hexagonal LaIr4B (space group P6/mmm, hexagonal), treated as non-magnetic by r²SCAN -> mass per unit volume 15.95 g/cc, E_coh 6.97 eV atom⁻¹, electronic density of states at the Fermi level N(E_F) 0.63 per eV per atom